{"compound": "an isolated pair of neutral H and W atoms", "system": "lowest electronic state found, relative to the separate atoms", "method": "scalar-relativistic LDA", "remark": "not checked against measurements; lacks spin-orbit coupling, which matters here", "interaction energy at a separation of 0.45 Å [eV]": 175.9, "interaction energy at a separation of 0.5 Å [eV]": 129.4, "interaction energy at a separation of 0.6 Å [eV]": 72.38, "interaction energy at a separation of 0.7 Å [eV]": 41.73, "interaction energy at a separation of 0.8 Å [eV]": 24.33, "interaction energy at a separation of 0.9 Å [eV]": 13.88}
{"compound": "isolated neutral Be–K atom pair", "system": "lowest potential curve found, separated-atom asymptote set to zero", "method": "scalar-relativistic r²SCAN", "remark": "not checked against measurements", "interaction energy at a separation of 0.7 Å [eV]": 102.2, "interaction energy at a separation of 0.8 Å [eV]": 68.81, "interaction energy at a separation of 0.9 Å [eV]": 45.72, "interaction energy at a separation of 1 Å [eV]": 30.45, "interaction energy at a separation of 1.1 Å [eV]": 20.59, "interaction energy at a separation of 1.2 Å [eV]": 14.19}
{"compound": "isolated neutral Li–Zr atom pair", "system": "lowest potential curve found, separated-atom asymptote set to zero", "method": "scalar-relativistic Hartree-Fock", "remark": "not checked against measurements", "interaction energy at a separation of 0.1 Å [eV]": 8296.1, "interaction energy at a separation of 0.125 Å [eV]": 5738.9, "interaction energy at a separation of 0.15 Å [eV]": 4152.4, "interaction energy at a separation of 0.2 Å [eV]": 2409.1, "interaction energy at a separation of 0.25 Å [eV]": 1557.2, "interaction energy at a separation of 0.3 Å [eV]": 1080.4}
{"compound": "isolated neutral Ni–Ta atom pair", "system": "lowest potential curve found, separated-atom asymptote set to zero", "method": "scalar-relativistic LDA", "remark": "not checked against measurements", "interaction energy at a separation of 0.8 Å [eV]": 387.4, "interaction energy at a separation of 0.9 Å [eV]": 221.4}
{"compound": "isolated neutral Zn–As atom pair", "system": "lowest potential curve found, separated-atom asymptote set to zero", "method": "scalar-relativistic ωB97M-V", "remark": "not checked against measurements", "interaction energy at a separation of 2 Å [eV]": 0.707, "interaction energy at a separation of 2.2 Å [eV]": 0.129, "interaction energy at a separation of 2.4 Å [eV]": -0.170}
{"compound": "isolated neutral K–Ni atom pair", "system": "lowest potential curve found, separated-atom asymptote set to zero", "method": "scalar-relativistic Hartree-Fock", "remark": "not checked against measurements", "interaction energy at a separation of 0.2 Å [eV]": 10003.4, "interaction energy at a separation of 0.25 Å [eV]": 6202.3, "interaction energy at a separation of 0.3 Å [eV]": 3986.8, "interaction energy at a separation of 0.35 Å [eV]": 2673.3, "interaction energy at a separation of 0.4 Å [eV]": 1873.2, "interaction energy at a separation of 0.45 Å [eV]": 1366.0}
{"compound": "isolated neutral Ti–W atom pair", "system": "lowest potential curve found, separated-atom asymptote set to zero", "method": "scalar-relativistic ωB97M-V", "remark": "not checked against measurements; lacks spin-orbit coupling, which matters here", "interaction energy at a separation of 1.6 Å [eV]": 2.492, "interaction energy at a separation of 1.8 Å [eV]": -0.860, "interaction energy at a separation of 2 Å [eV]": -1.489}
{"compound": "isolated neutral C–Tl atom pair", "system": "lowest potential curve found, separated-atom asymptote set to zero", "method": "scalar-relativistic PBE0", "remark": "not checked against measurements; lacks spin-orbit coupling, which matters here", "interaction energy at a separation of 0.8 Å [eV]": 153.0, "interaction energy at a separation of 0.9 Å [eV]": 93.69, "interaction energy at a separation of 1 Å [eV]": 58.38, "interaction energy at a separation of 1.1 Å [eV]": 36.51, "interaction energy at a separation of 1.2 Å [eV]": 22.60, "interaction energy at a separation of 1.3 Å [eV]": 13.63}